Relaxed structures from a DFT study of an ordered alloy with Si on 1 of 8 N sites in AlN (P63mc); wurtzite structure, neutral Al8N7Si cell of symmetry P3m1, in tension along [0001]

They can include metastable forms, forms that only their symmetry keeps from distorting, and reference structures, such as a clean host or a free molecule. Many lattices were held, and may come from another functional.

The crystal with its guest (Al8N7Si), relaxed in r2SCAN with the lattice free:
{"group": "P3m1", "cell": {"a": 6.408, "c": 5.201}, "sites": [["Al", "1a", 0, 0, 0.1101], ["Al", "1b", "1/3", "2/3", 0.489], ["Al", "3d", 0.3736, 0.1868, 0.479], ["Al", "3d", 0.5002, 0.0005, 0.9891], ["N", "1b", "1/3", "2/3", 0.111], ["N", "3d", 0.0023, 0.5011, 0.6163], ["N", "3d", 0.3539, 0.1769, 0.1215], ["Si", "1a", 0, 0, 0.6563]]}

The crystal with its guest (Al8N7Si, net moment 0.8 μB), relaxed in r2SCAN with the lattice free:
{"group": "Cm", "cell": {"a": 11.102, "b": 6.41, "c": 5.198, "beta": 90.01}, "sites": [["Al", "2a", 0.1664, 0.5, 0.0109], ["Al", "2a", 0.1667, 0, 0.89], ["Al", "2a", 0.3333, 0.5, 0.5108], ["Al", "2a", 0.3535, 0, 0.5209], ["Al", "4b", 0.0733, 0.2803, 0.5209], ["Al", "4b", 0.4168, 0.2496, 0.0109], ["N", "2a", 0.1678, 0.5, 0.3837], ["N", "2a", 0.3334, 0.5, 0.889], ["N", "2a", 0.3436, 0, 0.8786], ["N", "4b", 0.0782, 0.2653, 0.8786], ["N", "4b", 0.4161, 0.2516, 0.3838], ["Si", "2a", 0.1666, 0, 0.3439]]}

The crystal with its guest (Al8N7Si, net moment 0.8 μB), relaxed in r2SCAN with its tensile strain held at 1% and its other strains free:
{"group": "P3m1", "cell": {"a": 6.396, "c": 5.251}, "sites": [["Al", "1a", 0, 0, 0.1075], ["Al", "1b", "1/3", "2/3", 0.4889], ["Al", "3d", 0.3732, 0.1866, 0.4782], ["Al", "3d", 0.5003, 0.0005, 0.9885], ["N", "1b", "1/3", "2/3", 0.1116], ["N", "3d", 0.002, 0.501, 0.6169], ["N", "3d", 0.3535, 0.1768, 0.1226], ["Si", "1a", 0, 0, 0.6575]]}

The crystal with its guest (Al8N7Si, net moment 0.8 μB), relaxed in r2SCAN with its tensile strain held at 2.5% and its other strains free:
{"group": "P3m1", "cell": {"a": 6.378, "c": 5.329}, "sites": [["Al", "1a", 0, 0, 0.1031], ["Al", "1b", "1/3", "2/3", 0.4887], ["Al", "3d", 0.3723, 0.1862, 0.4769], ["Al", "3d", 0.5003, 0.0006, 0.9878], ["N", "1b", "1/3", "2/3", 0.1123], ["N", "3d", 0.0017, 0.5008, 0.6179], ["N", "3d", 0.3531, 0.1765, 0.1244], ["Si", "1a", 0, 0, 0.6591]]}

The crystal with its guest (Al8N7Si, net moment 0.7 μB), relaxed in r2SCAN with its tensile strain held at 5% and its other strains free:
{"group": "P3m1", "cell": {"a": 6.35, "c": 5.458}, "sites": [["Al", "1b", "1/3", "2/3", 0.9039], ["Al", "1c", "2/3", "1/3", 0.5103], ["Al", "3d", 0.1479, 0.2959, 0.5249], ["Al", "3d", 0.3327, 0.1664, 0.0126], ["N", "1c", "2/3", "1/3", 0.8879], ["N", "3d", 0.1572, 0.3144, 0.8729], ["N", "3d", 0.3345, 0.1672, 0.3815], ["Si", "1b", "1/3", "2/3", 0.3381]]}

The crystal with its guest (Al8N7Si, net moment 0.7 μB), relaxed in r2SCAN with its tensile strain held at 7.5% and its other strains free:
{"group": "P3m1", "cell": {"a": 6.327, "c": 5.588}, "sites": [["Al", "1a", 0, 0, 0.493], ["Al", "1c", "2/3", "1/3", 0.0894], ["Al", "3d", 0.0359, 0.518, 0.4735], ["Al", "3d", 0.167, 0.3339, 0.9881], ["N", "1a", 0, 0, 0.1101], ["N", "3d", 0.0179, 0.509, 0.1294], ["N", "3d", 0.1664, 0.3328, 0.6181], ["Si", "1c", "2/3", "1/3", 0.6644]]}

The crystal with its guest (Al8N7Si, net moment 0.6 μB), relaxed in r2SCAN with its tensile strain held at 10% and its other strains free:
{"group": "P3m1", "cell": {"a": 6.31, "c": 5.718}, "sites": [["Al", "1a", 0, 0, 0.4996], ["Al", "1c", "2/3", "1/3", 0.0833], ["Al", "3d", 0.0344, 0.5172, 0.4722], ["Al", "3d", 0.167, 0.3341, 0.9903], ["N", "1a", 0, 0, 0.1049], ["N", "3d", 0.0169, 0.5084, 0.1311], ["N", "3d", 0.1668, 0.3337, 0.6162], ["Si", "1c", "2/3", "1/3", 0.6665]]}

The crystal with its guest (Al8N7Si, net moment 0.6 μB), relaxed in r2SCAN with its tensile strain held at 8.75% and its other strains free:
{"group": "P3m1", "cell": {"a": 6.318, "c": 5.653}, "sites": [["Al", "1b", "1/3", "2/3", 0.086], ["Al", "1c", "2/3", "1/3", 0.4965], ["Al", "3d", 0.1491, 0.2982, 0.4728], ["Al", "3d", 0.3327, 0.1663, 0.9892], ["N", "1c", "2/3", "1/3", 0.1074], ["N", "3d", 0.1579, 0.3159, 0.1303], ["N", "3d", 0.3334, 0.1667, 0.6173], ["Si", "1b", "1/3", "2/3", 0.6654]]}

The crystal with its guest (Al8N7Si, net moment 0.6 μB), relaxed in r2SCAN with its tensile strain held at 11.25% and its other strains free:
{"group": "P3m1", "cell": {"a": 6.303, "c": 5.783}, "sites": [["Al", "1a", 0, 0, 0.0801], ["Al", "1b", "1/3", "2/3", 0.5185], ["Al", "3d", 0.3666, 0.1833, 0.4706], ["Al", "3d", 0.5005, 0.0011, 0.9915], ["N", "1b", "1/3", "2/3", 0.0896], ["N", "3d", 0.3497, 0.1748, 0.132], ["N", "3d", 0.5013, 0.0026, 0.6154], ["Si", "1a", 0, 0, 0.6672]]}

The crystal with its guest (Al8N7Si, net moment 0.6 μB), relaxed in r2SCAN with its tensile strain held at 10.62% and its other strains free:
{"group": "P3m1", "cell": {"a": 6.306, "c": 5.751}, "sites": [["Al", "1a", 0, 0, 0.0817], ["Al", "1b", "1/3", "2/3", 0.5052], ["Al", "3d", 0.3672, 0.1836, 0.4716], ["Al", "3d", 0.5004, 0.0008, 0.9911], ["N", "1b", "1/3", "2/3", 0.1008], ["N", "3d", 0.3499, 0.175, 0.1316], ["N", "3d", 0.5005, 0.001, 0.6156], ["Si", "1a", 0, 0, 0.6668]]}

The crystal with its guest (Al8N7Si), relaxed in PBEsol with the lattice free:
{"group": "P3m1", "cell": {"a": 6.413, "c": 5.217}, "sites": [["Al", "1b", "1/3", "2/3", 0.1135], ["Al", "1c", "2/3", "1/3", 0.488], ["Al", "3d", 0.1464, 0.2927, 0.4787], ["Al", "3d", 0.3333, 0.1666, 0.9882], ["N", "1c", "2/3", "1/3", 0.1107], ["N", "3d", 0.1565, 0.313, 0.1207], ["N", "3d", 0.3365, 0.1683, 0.6164], ["Si", "1b", "1/3", "2/3", 0.6597]]}

The crystal with its guest (Al8N7Si), relaxed in PBEsol with its tensile strain held at 1% and its other strains free:
{"group": "P3m1", "cell": {"a": 6.399, "c": 5.269}, "sites": [["Al", "1a", 0, 0, 0.4877], ["Al", "1c", "2/3", "1/3", 0.1108], ["Al", "3d", 0.04, 0.52, 0.4777], ["Al", "3d", 0.1667, 0.3334, 0.9875], ["N", "1a", 0, 0, 0.1114], ["N", "3d", 0.0201, 0.5101, 0.122], ["N", "3d", 0.1652, 0.3304, 0.6172], ["Si", "1c", "2/3", "1/3", 0.6611]]}

The crystal with its guest (Al8N7Si), relaxed in PBEsol with its tensile strain held at 2.5% and its other strains free:
{"group": "P3m1", "cell": {"a": 6.379, "c": 5.347}, "sites": [["Al", "1b", "1/3", "2/3", 0.1066], ["Al", "1c", "2/3", "1/3", 0.4874], ["Al", "3d", 0.1471, 0.2941, 0.4764], ["Al", "3d", 0.3332, 0.1666, 0.9866], ["N", "1c", "2/3", "1/3", 0.1122], ["N", "3d", 0.1568, 0.3135, 0.1239], ["N", "3d", 0.3359, 0.1679, 0.6182], ["Si", "1b", "1/3", "2/3", 0.6626]]}

The crystal with its guest (Al8N7Si), relaxed in PBEsol with its tensile strain held at 5% and its other strains free:
{"group": "P3m1", "cell": {"a": 6.35, "c": 5.478}, "sites": [["Al", "1b", "1/3", "2/3", 0.0995], ["Al", "1c", "2/3", "1/3", 0.4881], ["Al", "3d", 0.1478, 0.2957, 0.4745], ["Al", "3d", 0.3331, 0.1666, 0.9859], ["N", "1c", "2/3", "1/3", 0.1125], ["N", "3d", 0.1571, 0.3142, 0.1266], ["N", "3d", 0.3352, 0.1676, 0.6191], ["Si", "1b", "1/3", "2/3", 0.6653]]}

The crystal with its guest (Al8N7Si), relaxed in PBEsol with its tensile strain held at 7.5% and its other strains free:
{"group": "P3m1", "cell": {"a": 6.325, "c": 5.608}, "sites": [["Al", "1a", 0, 0, 0.4904], ["Al", "1c", "2/3", "1/3", 0.093], ["Al", "3d", 0.036, 0.518, 0.4729], ["Al", "3d", 0.1668, 0.3336, 0.9862], ["N", "1a", 0, 0, 0.1109], ["N", "3d", 0.0184, 0.5092, 0.1292], ["N", "3d", 0.166, 0.332, 0.619], ["Si", "1c", "2/3", "1/3", 0.6678]]}

The crystal with its guest (Al8N7Si), relaxed in PBEsol with its tensile strain held at 10% and its other strains free:
{"group": "P3m1", "cell": {"a": 6.306, "c": 5.739}, "sites": [["Al", "1b", "1/3", "2/3", 0.0871], ["Al", "1c", "2/3", "1/3", 0.4979], ["Al", "3d", 0.1495, 0.299, 0.4713], ["Al", "3d", 0.333, 0.1665, 0.9882], ["N", "1c", "2/3", "1/3", 0.1057], ["N", "3d", 0.1579, 0.3158, 0.1311], ["N", "3d", 0.3334, 0.1667, 0.6172], ["Si", "1b", "1/3", "2/3", 0.6697]]}

The crystal with its guest (Al8N7Si), relaxed in PBEsol with its tensile strain held at 8.75% and its other strains free:
{"group": "P3m1", "cell": {"a": 6.316, "c": 5.673}, "sites": [["Al", "1a", 0, 0, 0.506], ["Al", "1c", "2/3", "1/3", 0.9099], ["Al", "3d", 0.0353, 0.5176, 0.528], ["Al", "3d", 0.1668, 0.3336, 0.0129], ["N", "1a", 0, 0, 0.8916], ["N", "3d", 0.018, 0.509, 0.8699], ["N", "3d", 0.1663, 0.3327, 0.3816], ["Si", "1c", "2/3", "1/3", 0.3311]]}

The crystal with its guest (Al8N7Si), relaxed in PBEsol with its tensile strain held at 11.56% and its other strains free:
{"group": "P3m1", "cell": {"a": 6.298, "c": 5.82}, "sites": [["Al", "1b", "1/3", "2/3", 0.0835], ["Al", "1c", "2/3", "1/3", 0.5098], ["Al", "3d", 0.1501, 0.3001, 0.47], ["Al", "3d", 0.3328, 0.1664, 0.9901], ["N", "1c", "2/3", "1/3", 0.0965], ["N", "3d", 0.1582, 0.3164, 0.1322], ["N", "3d", 0.3318, 0.1659, 0.6155], ["Si", "1b", "1/3", "2/3", 0.671]]}

The crystal with its guest (Al8N7Si), relaxed in PBEsol with its tensile strain held at 11.25% and its other strains free:
{"group": "P3m1", "cell": {"a": 6.299, "c": 5.804}, "sites": [["Al", "1a", 0, 0, 0.0844], ["Al", "1b", "1/3", "2/3", 0.5088], ["Al", "3d", 0.3668, 0.1834, 0.4701], ["Al", "3d", 0.5003, 0.0006, 0.9892], ["N", "1b", "1/3", "2/3", 0.0967], ["N", "3d", 0.3503, 0.1752, 0.1318], ["N", "3d", 0.5007, 0.0015, 0.6166], ["Si", "1a", 0, 0, 0.6708]]}

The crystal with its guest (Al8N7Si), relaxed in PBEsol with its tensile strain held at 10.86% and its other strains free:
{"group": "P3m1", "cell": {"a": 6.302, "c": 5.783}, "sites": [["Al", "1b", "1/3", "2/3", 0.0852], ["Al", "1c", "2/3", "1/3", 0.5047], ["Al", "3d", 0.1498, 0.2996, 0.4705], ["Al", "3d", 0.3329, 0.1664, 0.9889], ["N", "1c", "2/3", "1/3", 0.1002], ["N", "3d", 0.1581, 0.3162, 0.1316], ["N", "3d", 0.3325, 0.1662, 0.6168], ["Si", "1b", "1/3", "2/3", 0.6705]]}

The crystal with its guest (Al8N7Si), relaxed in RPBE with the lattice free:
{"group": "P3m1", "cell": {"a": 6.49, "c": 5.273}, "sites": [["Al", "1a", 0, 0, 0.4885], ["Al", "1c", "2/3", "1/3", 0.1087], ["Al", "3d", 0.0404, 0.5202, 0.479], ["Al", "3d", 0.1669, 0.3338, 0.989], ["N", "1a", 0, 0, 0.1112], ["N", "3d", 0.0203, 0.5101, 0.1214], ["N", "3d", 0.1653, 0.3306, 0.6169], ["Si", "1c", "2/3", "1/3", 0.6567]]}

The crystal with its guest (Al8N7Si), relaxed in RPBE with its tensile strain held at 1% and its other strains free:
{"group": "P3m1", "cell": {"a": 6.476, "c": 5.326}, "sites": [["Al", "1a", 0, 0, 0.106], ["Al", "1b", "1/3", "2/3", 0.4883], ["Al", "3d", 0.3732, 0.1866, 0.4781], ["Al", "3d", 0.5002, 0.0004, 0.9884], ["N", "1b", "1/3", "2/3", 0.1117], ["N", "3d", 0.0025, 0.5013, 0.6175], ["N", "3d", 0.3533, 0.1767, 0.1226], ["Si", "1a", 0, 0, 0.658]]}

The crystal with its guest (Al8N7Si), relaxed in RPBE with its tensile strain held at 2.5% and its other strains free:
{"group": "P3m1", "cell": {"a": 6.457, "c": 5.405}, "sites": [["Al", "1b", "1/3", "2/3", 0.1017], ["Al", "1c", "2/3", "1/3", 0.4883], ["Al", "3d", 0.1472, 0.2944, 0.4769], ["Al", "3d", 0.3329, 0.1664, 0.9878], ["N", "1c", "2/3", "1/3", 0.1122], ["N", "3d", 0.1569, 0.3138, 0.1244], ["N", "3d", 0.3355, 0.1678, 0.6184], ["Si", "1b", "1/3", "2/3", 0.6596]]}

The crystal with its guest (Al8N7Si), relaxed in RPBE with its tensile strain held at 5% and its other strains free:
{"group": "P3m1", "cell": {"a": 6.43, "c": 5.537}, "sites": [["Al", "1b", "1/3", "2/3", 0.9054], ["Al", "1c", "2/3", "1/3", 0.5106], ["Al", "3d", 0.1479, 0.2958, 0.5249], ["Al", "3d", 0.3328, 0.1664, 0.0124], ["N", "1c", "2/3", "1/3", 0.8881], ["N", "3d", 0.1573, 0.3146, 0.873], ["N", "3d", 0.335, 0.1675, 0.381], ["Si", "1b", "1/3", "2/3", 0.3378]]}

The crystal with its guest (Al8N7Si), relaxed in RPBE with its tensile strain held at 7.5% and its other strains free:
{"group": "P3m1", "cell": {"a": 6.408, "c": 5.669}, "sites": [["Al", "1a", 0, 0, 0.5068], ["Al", "1c", "2/3", "1/3", 0.9117], ["Al", "3d", 0.0359, 0.518, 0.5264], ["Al", "3d", 0.1669, 0.3338, 0.0115], ["N", "1a", 0, 0, 0.8907], ["N", "3d", 0.0177, 0.5089, 0.8709], ["N", "3d", 0.1661, 0.3323, 0.3818], ["Si", "1c", "2/3", "1/3", 0.335]]}

The crystal with its guest (Al8N7Si), relaxed in RPBE with its tensile strain held at 8.75% and its other strains free:
{"group": "P3m1", "cell": {"a": 6.398, "c": 5.735}, "sites": [["Al", "1a", 0, 0, 0.5012], ["Al", "1c", "2/3", "1/3", 0.9148], ["Al", "3d", 0.0351, 0.5175, 0.5274], ["Al", "3d", 0.1669, 0.3337, 0.0101], ["N", "1a", 0, 0, 0.8944], ["N", "3d", 0.0172, 0.5086, 0.87], ["N", "3d", 0.1665, 0.3331, 0.3829], ["Si", "1c", "2/3", "1/3", 0.3343]]}

The crystal with its guest (Al8N7Si), relaxed in RPBE with its tensile strain held at 10.63% and its other strains free:
{"group": "P3m1", "cell": {"a": 6.387, "c": 5.834}, "sites": [["Al", "1a", 0, 0, 0.5154], ["Al", "1c", "2/3", "1/3", 0.0809], ["Al", "3d", 0.0336, 0.5168, 0.4709], ["Al", "3d", 0.167, 0.3339, 0.992], ["N", "1a", 0, 0, 0.0924], ["N", "3d", 0.0163, 0.5082, 0.1312], ["N", "3d", 0.1675, 0.3351, 0.6153], ["Si", "1c", "2/3", "1/3", 0.667]]}

The crystal with its guest (Al8N7Si), relaxed in RPBE with its tensile strain held at 10% and its other strains free:
{"group": "P3m1", "cell": {"a": 6.39, "c": 5.801}, "sites": [["Al", "1a", 0, 0, 0.5078], ["Al", "1c", "2/3", "1/3", 0.0823], ["Al", "3d", 0.0342, 0.5171, 0.4716], ["Al", "3d", 0.1669, 0.3338, 0.9908], ["N", "1a", 0, 0, 0.0985], ["N", "3d", 0.0167, 0.5083, 0.1308], ["N", "3d", 0.1671, 0.3342, 0.6164], ["Si", "1c", "2/3", "1/3", 0.6666]]}
